Task: estimate the r2SCAN+rVV10 shifted to the HSE06 gap result for ordered Mg0.5Hg0.5Se (R3m, No. 160).
Answer: n(E ⊥ c) at 589 nm 2.74 and index of refraction along c at a wavelength of 589 nm 2.73

Task: estimate the r2SCAN result for intermetallic CaNi5Ga7 (Imm2, No. 44).
Answer: Ni–Ga nearest-neighbor distance 2.41 angstrom, closest Ga–Ga contact distance 2.58 angstrom and Ca–Ga nearest-neighbor distance 2.82 angstrom

Task: estimate the r2SCAN result for intermetallic ThCu2Sn2 (P4/nmm, No. 129).
Answer: formation energy per atom -0.4 eV atom⁻¹

Q: What does r2SCAN+rVV10 give for C10H12I8N2Te (C2/c, No. 15)?
A: The average QTAIM atomic volume of C is 11.7 Å^3, the average QTAIM atomic volume of H is 6.1 Å^3, the average QTAIM atomic volume of N is 13.8 Å^3, the average QTAIM atomic volume of Te is 23.3 Å^3 and the average QTAIM atomic volume of I is 48.0 Å^3.

Task: estimate the r2SCAN+rVV10 result for Rb3Y2SbTe6 (C2/m, No. 12).
Answer: average QTAIM atomic volume of Rb 29.8 Å^3, average QTAIM atomic volume of Y 16.8 Å^3, average QTAIM atomic volume of Sb 25.1 Å^3 and average QTAIM atomic volume of Te 49.1 Å^3

Q: What does r2SCAN give for intermetallic AgAuZnGa (F-43m, No. 216)?
A: The Ag 4d partial density of states at the Fermi level per eV per Ag atom is 0.034, the Au 5d partial density of states at the Fermi level per eV per Au atom is 0.054, the Zn 3d partial density of states at the Fermi level per eV per Zn atom is 0.004, the Ga 4s partial density of states at the Fermi level per eV per Ga atom is 0.090 and the Ga 4p partial density of states at the Fermi level per eV per Ga atom is 0.30.

Q: What does r2SCAN give for the cerium ruthenium boride CeRuB2 (Pnma, No. 62)?
A: The Re εr at 633 nm wavelength is 7.8 and the optical dielectric constant (imaginary part, 633 nm) is 22.

Task: estimate the HSE06 result for benitoite-type BaSi4O9.
Answer: computed energy gap 6.2 eV